[HSE] rhombohedral Sn6GeSi3 (#160) (remark: doubtful: it includes the strain energy of another functional's geometry): heat of formation = 0.16 eV per atom